Computed values

When interstitial N at the I2 stacking fault on (0001) in Hf [P63/mmc] is calculated with r2SCAN meta-GGA, the nearest-neighbour distance of N at the lowest-energy site in the fault is 2.211 angstrom, the distance between N and its closest neighboring atom, far from the fault is 2.223 angstrom and the relaxation volume Ω_rel in the bulk-like region distant from the fault is 3.6 Å3.